Computed values

WC predicts that the (100) surface of TaPd in P4/nmm (6.6 Å film) has a workfunction of 3.75 eV.
vdW-DF3-opt2 gives a (110)-oriented film of V$_{3}$W$_{6}$Cr$_{2}$ (~8 Å thick, indexed on the ordered crystal's axes, outermost Cr replaced by Mo) a workfunction of 4.74 eV.